DFT results

We ran r2SCAN+rVV10 on the reaction SiH2(g) + H* → SiH3* (insertion in a surface bond) at a surface Si atom on H-covered Si(001)-2×1, strained by −3.0% in its plane (2.22 nm² cell) (remark: not checked against measurements; no saddle was found; the barrier from the intact adsorbed state is unknown) and found that its activation barrier (from the start of the path) is 0.00 eV.

We ran RPBE//r2SCAN+rVV10 on the reaction Si (second layer) + Ge (top layer) → Si (top layer) + Ge (second layer) (direct exchange between the top two layers; the two bonded atoms swap places directly, with no adatom or vacancy to help) on hydrogen-covered germanium (001) 2×1 surface (surface cell area 2.56 nm²) (remark: not checked against measurements) and found that its activation barrier is 2.56 eV and its reverse barrier is 2.68 eV.

When the reaction C4H7O* + H2O → butanal + OH* at a full inhibitor layer of butanal (bound by butanal → C4H7O* + ½ H2; 4.0 per nm²) on W(110) (clean surface) (1.48 nm² surface unit cell) is calculated with optB88-vdW//r2SCAN+rVV10 (remark: r2SCAN+rVV10 missed its lab check on layers' densities and losses; a higher saddle may lie on the way), the activation barrier (from the adsorbed state) is 1.39 eV and the transition-state energy (relative to the separated reactants) is 0.74 eV.

When the reaction N-H* + MoO2Br2 → N-MoO2Br* + HBr on a-Si3N4 surface bearing 4.3 NH2 groups and 4.3 NH groups per nm² (1.16 nm² surface unit cell) is calculated with rev-vdW-DF2//r2SCAN+rVV10 (remark: r2SCAN+rVV10 missed its lab check on barriers; its edge-sharing tetrahedra may be unusually reactive; one patch of a glass that a learned potential made; the slab has a lower form), the activation barrier (from the adsorbed state) is 0.49 eV and the transition-state energy (relative to the separated reactants) is -0.85 eV.

When the reaction O-SiMe2(NMe2)* + H → O-SiMe(NMe2)* + CH4 (ligand's removal by a hydrogen atom; following O-H* + SiMe2(NMe2)2 → O-SiMe2(NMe2)* + HNMe2; the grafted Si is bonded to one O of the surface) on α-cristobalite SiO2(101) with single silanols (one OH per surface Si) at 4.9 per nm² (surface cell area 1.63 nm²) is calculated with HSE06-D3(BJ)//r2SCAN+rVV10 (remark: not checked against measurements), the activation barrier (from the adsorbed state) is 1.21 eV, the transition-state energy (relative to the separated reactants) is 1.19 eV, the reverse barrier (from the adsorbed products) is 1.97 eV and the overall barrier (largest rise from any state to a later one, desorption included) is 1.21 eV.

We ran RPBE//r2SCAN+rVV10 on the reaction C5H5* + H* → CpH (ligand's removal by adsorbed hydrogen; following CpH → C5H5* + H*) on clean molybdenum (110) surface (surface cell area 1.12 nm²) (remark: not checked against measurements) and found that its activation barrier is 0.95 eV, its reverse barrier (from the adsorbed products) is 0.20 eV and its overall barrier (largest rise from any state to a later one, desorption included) is 1.75 eV.

We ran r2SCAN+rVV10 on the reaction Ru(EtCp)(dmpd) → Ru(EtCp)* + dmpd* (Ru(EtCp)(dmpd) = (2,4-dimethylpentadienyl)(ethylcyclopentadienyl)ruthenium) at a full inhibitor layer of aniline (bound by aniline → C6H6N* + ½ H2; 4.5 per nm²), less one molecule per cell, on clean (100)-oriented TiN surface (1.78 nm² surface unit cell) (remark: not checked against measurements; a structure isn't fully relaxed; from a constrained structure, not a true saddle; its electronic state is in doubt; the inhibitors move aside, over an unknown barrier) and found that its activation barrier (from the adsorbed state) is 4.33 eV.

When the reaction O-H* + O-Zr(NMe2)3* → (O)2Zr(NMe2)2* + HNMe2 (later ligand exchange; following O-H* + Zr(NMe2)4 → O-Zr(NMe2)3* + HNMe2; the grafted Zr is bonded to one O and two OH of the surface) on hydroxylated α-Al2O3 substrate, (0001) face, bridging OH site density 15.3 nm⁻² (surface cell area 1.37 nm²) is calculated with ωB97M-V//r2SCAN+rVV10 (remark: r2SCAN+rVV10 missed its lab check on barriers), the activation barrier is 0.18 eV, the reverse barrier (from the adsorbed products) is 0.31 eV and the overall barrier (largest rise from any state to a later one, desorption included) is 0.87 eV.

We ran ωB97M-V//r2SCAN+rVV10 on the reaction Cl* + H* → HCl(g) (recombinative desorption) at the two atoms of one dimer (Ge-Cl and Ge-H) on hydrogen-covered Si0.75Ge0.25 (001) surface with 2×1 periodicity, apart from the reaction site, with in-plane lattice constrained to silicon (ε = −1.0%) (surface cell area 2.36 nm²) (remark: r2SCAN+rVV10 missed its lab check on barriers; one random arrangement of the alloy) and found that its activation barrier is 2.03 eV, its reverse barrier (from the adsorbed products) is 0.10 eV and its overall barrier (largest rise from any state to a later one, desorption included) is 2.26 eV.